1. monoclinic Ga3Ni5Tb4 [Pm, no. 6]: PBE G 24.2 GPa, modulus of elasticity 67 GPa
2. YAu2Sn [Fm-3m]: r2SCAN G 16 GPa, modulus of elasticity 46 GPa
3. cubic Sn7Mg [Fm-3m, no. 225]: PBE G 7 GPa, modulus of elasticity 21 GPa
4. trigonal ZnIr2Ru2 [P-3m1, no. 164]: r2SCAN G 135 GPa, modulus of elasticity 352 GPa
5. tetragonal Mn2ThSi2 [I4/mmm, no. 139]: r2SCAN G 78 GPa, modulus of elasticity 188 GPa
6. tetragonal Co2LiAs2 [I4/mmm, no. 139]: r2SCAN G 34 GPa, modulus of elasticity 90 GPa
7. hexagonal Pt2GdB [P6222, no. 180]: r2SCAN G 50.4 GPa, modulus of elasticity 137 GPa
8. orthorhombic Al4NiY [Cmcm, no. 63]: r2SCAN G 66.9 GPa, modulus of elasticity 164 GPa